{"formula": "HfSiO4", "sg": "I41/amd", "case": "Ti on Hf's site next to a vacancy of O, charge -1, spin 1/2, about Cs symmetry, nucleus: O with 1 Si at 1.68 Å and 2 Hf at 2.13 to 2.21 Å, 4.47 Å from the atom with the most spin", "xc": "HSE06 hybrid DFT", "¹⁷O Fermi contact term [MHz]": 2.66, "anisotropic ¹⁷O hyperfine coupling constant b (A∥ = a + 2b) [MHz]": 0.36, "nuclear quadrupole coupling constant of ¹⁷O [MHz]": -2.58, "electric field gradient asymmetry parameter": 0.89, "∫(ρ↑ − ρ↓) dV over the atom's Voronoi cell [electrons]": -0.003, "l = 1 component of the spin population in the atom's PAW sphere [electrons]": -0.002}